First-principles data

triclinic Ta6TiZr3Si8 (#1) was studied in r²SCAN+SOC (remark: doubtful: it includes the strain energy of another functional's geometry), where its energy relative to the composition-weighted average of Ti2Ta3Si4 and Zr2Ta3Si4 in their P21/c forms equals 2.755 meV atom⁻¹.